Calculated properties

Crystal & Space group & System & Theory & Remark & Result \\
\hline
bare NiAl(110) & - & surface Al atom (bonded to 6 Ni and 2 Al, and to Cl of the adsorbate; 0.2 Å above the adsorbate-free surface's top heavy atom; one of 2 alike) beside intact adsorbed InCl3, coverage 1.08 per nm² & r²SCAN ΔSCF on r²SCAN+rVV10 geometries & its lab check passed, but had no case like this & ΔEB(Al 2p3/2) relative to the substrate line 0.47 eV; initial-state Al 2p3/2 chemical shift referenced to the substrate signal 0.59 eV; ΔBE_final(Al 2p3/2) vs. substrate peak -0.12 eV \\
electron-induced loss of a singly charged chlorine cation from gas-phase HfCl3(OAc) leaving neutral HfCl2(OAc) and 2 free electrons & - & - & r²SCAN-D4//ωB97X-D3(BJ) & not checked against measurements & minimum energy thermochemically required for the reaction at 0 K 18.25 eV \\
gaseous CrO2H2⁺ & - & doublet, rearranged, cation of: dihydridodioxochromium & ωB97X-D3(BJ) & - & minimum stockholder (Hirshfeld) spin population at an individual O atom -0.15; most positive spin population of an individual oxygen atom from Hirshfeld analysis 0.05; minimum stockholder (Hirshfeld) spin population at an individual H atom -0.03; most positive spin population of an individual hydrogen atom from Hirshfeld analysis 0.00 \\
clean Cu(111) surface & - & band of the symmetric C-H stretch of CH3 bonded to C (one mode per cell) at the reacting site after the step EtSH → SEt* + H* (EtSH dissociates at a bond to H), 0.9 nm² per periodic cell & DFT-PBEsol & the product may have lower forms & average length of the stretching bonds 1.106 Å \\
monoclinic (P21/c) Hf0.5Zr0.5O2 with uncompensated vacancies on 6.25% of the O sites & - & stress-free, one quasi-random Hf16Zr16O60 cell & r²SCAN+rVV10 & not checked against measurements & smallest of the three pseudocubic lattice parameters 5.089 Å; middle pseudocubic lattice parameter 5.218 Å; longest edge of the pseudocubic cell 5.221 Å \\
Rh(PF3)4(ads) on RhAl(110) with Al/Rh termination & - & - & optB88-vdW//rev-vdW-DF2 & the same calculation in rev-vdW-DF2 missed its lab check & formation energy w.r.t. Rh(s) + HF(g) + PH3(g) + H2(g) -9.60 eV \\
a-HfO2 with OH coverage of 6.7 nm⁻² & - & surface Hf atom (bonded to 7 O; 2.5 Å below the adsorbate-free surface's top heavy atom) beside intact adsorbed AlMe3, at a coverage of 0.84/nm² & HSE06 ΔSCF on r²SCAN+rVV10 geometries & its lab check passed, but had no case like this; one small patch, and a learned potential made the glass; its calibration, in a metal, may not carry over; a bond of the surface opens; less sure for a transition metal in a compound & Hf 4f7/2 XPS peak position on a binding-energy scale zeroed at the adsorbate-free surface's vacuum level and calibrated with one measured line 21.18 eV \\
(0001)-oriented wurtzite AlN between short-circuited oxygen-terminated IrO2(100) electrodes & - & single-domain slab with 8 cation planes, rutile-structured IrO2 strained to match it & r²SCAN+rVV10 & not checked against measurements & average out-of-plane polar cation–anion displacement in the bulk 0.59 Å \\
wurtzite aluminum nitride & - & Na replacing Al (NaAl), ground-state configuration in each charge state & DFT-r2SCAN & not checked against measurements & relaxation volume at charge -2, Fermi level at the top of the valence band 10.0 Å³; ΔV_rel (q = -2, EF = EC) -3.5 Å³; change in formation energy per unit tensile biaxial strain in the (001) plane for charge state -2 with the Fermi level at the valence band maximum -446 meV/%; linear coefficient of E_f(ε) for uniaxial stress in the [100] direction, ε > 0 in tension, charge state -2, εF at the VBM -159 meV/% \\
the reactant complex of the gas-phase reaction Ru(EtCp)2 + Si(OH)(NH2)3 → Ru(OSi(NH2)3)(EtCp) + EtCpH & - & singlet; second reactant: a molecular model of a silanol on nitride; surface modeled: silicon nitride; EtCpH: 1-ethylcyclopentadiene & ωB97X-D3(BJ) & - & hydrogen–carbon distance for the bond that the reaction forms 2.57 Å; Mayer bond order (MBO) of the H–C bond created during the reaction 0.02 \\
interstitial hydrogen in low-density amorphous InGaZnO4 (5.53 g/cm³) & - & model 3 (168 atoms/cell), Fermi level at EC, reservoir ½H2 & DFT-HSE06 & a learned potential made the glass; not checked against measurements & formation energy E^f[X^q] of the lowest-energy site, q = +1 -0.93 eV; minimum E_form over sites (q = -1, non-hydride structures omitted at q = -1) 0.55 eV \\
niobium trialuminide & I4/mmm & anti-site disordering, D0₂₂ structure, long-range order parameter S = 0.89, with 1 for perfect order and 0 for a random alloy & DFT-PBEsol & - & crystal density 4.54 g/cm3; volume change relative to the perfect crystal with the same number of lattice sites (uncertainty at least 0.5 percentage points) 1.3 % \\
the gas-phase reaction W(CO)5(NCMe) → W(CO)4(NCMe) + CO & - & NCMe: acetonitrile & a collision-limit estimate on PBE0-D3(BJ) & not checked against measurements & log10 of the upper limit to the high-pressure-limit rate constant (s⁻¹) at 200 °C -1.2; log10 of the upper limit to the high-pressure-limit rate constant (s⁻¹) at 300 °C 2.4; log10 of the upper limit to the high-pressure-limit rate constant (s⁻¹) at 400 °C 4.9 \\
hydroxylated m-ZrO2(-111) slab carrying 4.5 bridging OH per nm² & - & reaction O-H* + Mo(C6H6)2 → O-Mo(C6H6)(C6H6·H)*, A = 1.33 nm², P = 10 Pa & transition-state theory on HSE06-D3(BJ)//r²SCAN+rVV10 & r2SCAN+rVV10 missed its lab check on sticking probabilities; a lower path may exist; a structure isn't fully relaxed; from a constrained structure, not a true saddle; with estimated vibrations & log₁₀ of the net reaction rate per surface site (s⁻¹) at 150 °C, side reactions ignored -23.0; log₁₀ of the net reaction rate per surface site (s⁻¹) at 250 °C, side reactions ignored -18.6; log₁₀ of the net reaction rate per surface site (s⁻¹) at 350 °C, side reactions ignored -15.7; log₁₀ of the net reaction rate per surface site (s⁻¹) at 450 °C, side reactions ignored -13.5 \\
tetragonal diplatinum silicide & - & - & LAK & not checked against measurements & ballistic conductance per unit area across the (001) plane 0.978 ×10¹⁵ S/m²; ballistic conductance per unit area across the (100) plane 0.498 ×10¹⁵ S/m²; ballistic conductance per unit area across the (110) plane 0.542 ×10¹⁵ S/m²; ballistic conductance per unit area across the (101) plane 0.695 ×10¹⁵ S/m²; ballistic conductance per unit area across the (111) plane 0.626 ×10¹⁵ S/m²; mean ballistic G/A, averaged over all planes 0.689 ×10¹⁵ S/m² \\
the reaction CH3C(C)CH* → CH3CC* + CH* on Al-terminated Al3Ti(110) & - & - & r²SCAN+rVV10//rev-vdW-DF2 & the same calculation in rev-vdW-DF2 missed its lab check & reaction barrier measured from the adsorbed reactant 1.45 eV \\
OH-covered bixbyite Y2O3(111), bridging OH site density 3.1 per nm² & - & reaction O-H* + SiMe3(NMe2) → O-SiMe3* + HNMe2 (first ligand exchange), in-plane supercell area 1.94 nm² & HSE06-D3(BJ)//r²SCAN+rVV10 & r2SCAN+rVV10 missed its lab check on barriers & activation barrier relative to the adsorbed state 0.96 eV; apparent barrier referenced to separated reactants -0.05 eV; reverse barrier from the adsorbed products 2.28 eV; overall energy barrier including desorption (largest rise from any state to a later one) 1.04 eV \\
a 4-atom Ta cluster on monolayer 1T-HfS2 & - & unreacted with the surface & HSE06+D3(BJ)//r²SCAN+rVV10 & the same calculation in r2SCAN+rVV10 missed its lab check; rests on an intact structure that is metastable against reacting with the surface; the program warned about an electronic state; the flat form isn't level & energy of the heaped or upright form less the flat-lying form -0.15 eV \\
second transition state in the aqueous cleavage of the Si-O bond of Si(CH(CH3)2)(OH)2-OSiH3 (a cluster model of a low-k film or a silane's monolayer) by HF & - & 3 further explicit waters, etchant at 1 mol/L, associative path; at this point: H transfer & B3LYP-D4/C-PCM & - & r(Si–O_leaving) 1.885 Å; magnitude of the imaginary frequency ν‡ 552 cm-1 \\
interstitial O near the Si(001)/Si4O5N2 interface & - & 5.0 Å into the amorphous Si4O5N2 from interface 2, bonded to 1 N + 1 Si at charge 0, bonded to 2 Si at charge -2 & DFT-HSE06 & one site in one model; its depth differs with its charge; this method missed its lab check & isotropic part of the 14N hyperfine tensor at the atom with the largest spin, charge state -1 16.7 MHz \\
surface reaction Pt(CO)2(a) → Pt(CO)(a) + CO(a) over Si-terminated PtSi(011) (axes b < a < c) & - & - & optB88-vdW//rev-vdW-DF2 & the same calculation in rev-vdW-DF2 missed its lab check & reaction barrier measured from the adsorbed reactant 0.60 eV \\
gaseous SiH2(CF3) & - & name: dihydrido(trifluoromethyl)silicon & binary-encounter-Bethe (BEB) theory on Hartree-Fock orbitals with an ωB97M-V threshold & not checked against measurements & maximum total electron-impact ionization cross section 7.68 Å²; E(σ_max) for electron-impact ionization 94 eV \\
otherwise clean Al0.25Ga0.75N(10-10) & - & reaction NH3(g) + CH3* → NH2* + CH4(g) (exchange with a surface group; the molecule's H atom bonds to the surface group's C atom, and the rest of the molecule stays on the surface) at a surface Ga atom, a neighbouring N bears H, 1.29 nm² cell & rev-vdW-DF2//r²SCAN+rVV10 & not checked against measurements; a higher saddle may lie on the way; one random arrangement of the alloy; the barrier may be largely the molecule's release from another site; the saddle covers only a later part of the step & activation barrier relative to the adsorbed state 1.46 eV; apparent barrier referenced to separated reactants -0.07 eV; reverse barrier from the adsorbed products 0.55 eV \\
dissociation of gaseous MoF5(SH) into MoF5 and SH & - & - & ωB97M-V//ωB97X-D3(BJ) & not checked against measurements & bond cleavage energy at 0 K 1.03 eV \\